Computed values

hydroxylated monoclinic HfO2(001) surface (7.6 bridging OH/nm²), Xe atom (no bond to the surface) of reacted XeF2 (split into Xe (with no bond to the surface) and 2 × F (on Hf)), adsorption density 0.95 nm⁻² by PBEsol ΔSCF on r2SCAN+rVV10 geometries (remark: not checked against measurements; other products may be lower) => ΔBE(Xe 3d5/2) vs. gas-phase XeF2 (reference Xe bonded to 2 F) -4.21 eV